{"compound": "non-crystalline SiC hydrogenated to 42 at.% H (cell formula Si40C44H60)", "system": "reaction Si-Si + CH3OH → Si-OCH3 + H-Si of one molecule with one Si-Si bond, d(Si–Si) = 2.4 Å, bond selected for a low-lying TS and product, attacked Si bonded to 3 C + 1 Si, leaving Si bonded to 3 C + 1 Si, angles 96°, 101°, 118° to the bond", "method": "PBE0-D3(BJ) on r²SCAN+rVV10 geometries", "remark": "barely checked against measurements; the glass is a bond-switching model; probably about 0.2 eV too low, to judge by coupled cluster on molecules", "transition-state energy relative to the gas-phase molecule and pristine glass [eV]": 1.30, "transition-state energy above the molecule's lowest state beside the bond [eV]": 1.75}
{"compound": "amorphous Si2N2O with 1.7 NH2, 3.4 OH and 3.4 NH per nm²", "system": "etch step (*N)(*O)2Si(NH2) + HCl(g) → (*N)(*O)2SiCl + NH3(g) (HCl replacing NH2), at the Si that starts bonded to O at 1.63, O at 1.64, N at 1.71 and N at 1.72 Å, whose 1.71 Å bond breaks, 1.18 nm² cell", "method": "RPBE//r²SCAN+rVV10", "remark": "r2SCAN+rVV10 missed its lab check on barriers; a higher saddle may lie on the way; its edge-sharing tetrahedra may be unusually reactive; one patch of a glass that a learned potential made; one site of one small amorphous model; the saddle covers only a later part of the step; the surface is metastable, as it has a lower form", "E(TS) − E(separated reactants) [eV]": 0.40}
{"compound": "fluorinated bixbyite In2O3(111) with 3.4 F/nm²", "system": "ligand transfer F* + Al(C2H5)3 → C2H5* + AlF(C2H5)2, which hands C2H5 to a top In atom (originally bonded to 3 O and 3 F), 1.78 nm² surface cell", "method": "RPBE//r²SCAN+rVV10", "remark": "r2SCAN+rVV10 missed its lab check on barriers; a higher saddle may lie on the way; a lower path may exist; the barrier may be largely the molecule's release from another site", "energy of the transition state relative to the isolated reactants [eV]": 1.03, "E_TS − E_products(ads) [eV]": 1.47}
{"compound": "Ge(100)-(2×1):H with one H per dimer atom", "system": "etch step (*Ge)2(*GeH)Ge(NH2) + HCl(g) → (*Ge)2GeCl(NH2) + *GeH2 (HCl breaking the Ge-Ge dimer bond), 1.28 nm² surface cell", "method": "RPBE//r²SCAN+rVV10", "remark": "r2SCAN+rVV10 missed its lab check on barriers; a higher saddle may lie on the way", "E(TS) − E(separated reactants) [eV]": 1.24, "ΔE‡_rev [eV]": 1.24}
{"compound": "hydrogenated amorphous silicon carbonitride (SiCN:H) with 21% H (modelled as Si46N32C26H28)", "system": "reaction Si-H + HBr → Si-Br + H2 of one molecule with one Si-H bond, mean over 3 typical bonds", "method": "rev-vdW-DF2 on r²SCAN+rVV10 geometries", "remark": "barely checked against measurements; the glass is a bond-switching model; this glass's gap and easiest reactions may be those of defects; probably about 0.2 eV too low, to judge by coupled cluster on molecules; many such bonds gave no path", "transition-state energy relative to the gas-phase molecule and pristine glass [eV]": 1.18, "transition-state energy above the molecule's lowest state beside the bond [eV]": 0.60}
{"compound": "amorphous SiO2 with an OH coverage of 4.1 nm⁻²", "system": "etch step (*O)SiF3 + HF(g) + NH3(g) → *OH + NH3(g) + SiF4(g) (HF breaking the last Si-O back bond, with NH3 as the proton's relay; once the site has reacted with 2 HF), Si site with initial d(Si–F) = 1.57, 1.57, 1.57 Å and d(Si–O) = 1.59 Å, 1.45 nm² supercell", "method": "ωB97M-V//r²SCAN+rVV10 with a CCSD(T) cluster correction", "remark": "r2SCAN+rVV10 missed its lab check on barriers; a higher saddle may lie on the way; a lower path may exist; a structure isn't fully relaxed; one patch of a glass that a learned potential made; one site of one small amorphous model; the saddle covers only a later part of the step; the saddle may be that of another motion; the surface is metastable, as it has a lower form", "energy of the transition state relative to the isolated reactants [eV]": -0.74}
{"compound": "amorphous carbon-doped silicon oxide (SiCOH) with a methyl/Si molar ratio of unity (represented by Si22C22O33H66)", "system": "reaction Si-CH3 + H2S → Si-SH + CH4 of one molecule with one Si-CH3 bond, representative scissile bond of 1.85 Å, attacked Si center bearing 3 O and 1 C, departing C bearing 3 H and 1 Si, angled 110°, 111° and 112° from that bond", "method": "r²SCAN+rVV10", "remark": "barely checked against measurements; the glass is a bond-switching model; probably about 0.2 eV too low, to judge by coupled cluster on molecules", "transition-state energy relative to the gas-phase molecule and pristine glass [eV]": 2.22, "transition-state energy above the molecule's lowest state beside the bond [eV]": 2.65}
{"compound": "Al2SiO5 (amorphous)", "system": "reaction Si-O + H2 → Si-H + H-O of one molecule with one Si-O bond, one site selected for a low-lying product, d(Si–O) = 1.61 Å, ∠Si–O–Al = 113°, attacked Si with 4 O neighbors, leaving O with 1 Si and 1 Al", "method": "PBE0-D3(BJ) on r²SCAN+rVV10 geometries", "remark": "barely checked against measurements; a learned potential made the glass; other bonds change too; probably about 0.2 eV too low, to judge by coupled cluster on molecules; the search is unsure in glasses with a metal; the highest of 2 saddles", "transition-state energy relative to the gas-phase molecule and pristine glass [eV]": 1.63, "transition-state energy above the molecule's lowest state beside the bond [eV]": 1.84}
{"compound": "GeSe (amorphous)", "system": "reaction Ge-Ge + HCl → Ge-Cl + H-Ge of one molecule with one Ge-Ge bond, at one 2.52 Å bond picked as typical, with the attacked Ge bonded to 4 Ge, and the leaving Ge to 2 Se and 2 Ge at angles of 85°, 114° and 120° to the bond", "method": "r²SCAN on r²SCAN+rVV10 geometries", "remark": "barely checked against measurements; a learned potential made the glass; other bonds change too; probably about 0.2 eV too low, to judge by coupled cluster on molecules", "transition-state energy relative to the gas-phase molecule and pristine glass [eV]": 2.18, "transition-state energy above the molecule's lowest state beside the bond [eV]": 1.35}
{"compound": "borophosphosilicate glass (Si28B6P4O75, B:P:Si = 3:2:14)", "system": "reaction Si-O + CH3OH → Si-OCH3 + H-O of one molecule with one Si-O bond, for one reaction site picked to give a low-energy transition state, where O joining 1 P and 1 Si at 123° is displaced from Si bonded to 4 O, breaking a 1.66 Å bond", "method": "PBE0-D3(BJ) on r²SCAN+rVV10 geometries", "remark": "barely checked against measurements; the glass is a bond-switching model; other bonds change too; probably about 0.2 eV too low, to judge by coupled cluster on molecules; includes a lasting rearrangement of the glass; a higher saddle may lie on the way", "transition-state energy relative to the gas-phase molecule and pristine glass [eV]": 0.11}
{"compound": "GeS2 (amorphous)", "system": "reaction S-S + NH3 → S-NH2 + H-S of one molecule with one S-S bond, minimum from a search over such bonds", "method": "r²SCAN on r²SCAN+rVV10 geometries", "remark": "barely checked against measurements; a learned potential made the glass; probably about 0.2 eV too low, to judge by coupled cluster on molecules", "transition-state energy relative to the gas-phase molecule and pristine glass [eV]": 0.67}
{"compound": "amorphous silicon nitride with excess silicon and 13 at.% incorporated H (SiN:H, simulated as Si52N56H16)", "system": "reaction Si-H + H2 → Si-H + H2 of one molecule with one Si-H bond, at one 1.5 Å bond picked for a low transition state, with the attacked Si bonded to 1 H, 1 N and 2 Si, and the leaving H to 1 Si", "method": "rev-vdW-DF2 on r²SCAN+rVV10 geometries", "remark": "barely checked against measurements; the glass is a bond-switching model; probably about 0.2 eV too low, to judge by coupled cluster on molecules; a higher saddle may lie on the way", "transition-state energy relative to the gas-phase molecule and pristine glass [eV]": 2.25, "transition-state energy above the molecule's lowest state beside the bond [eV]": 0.88}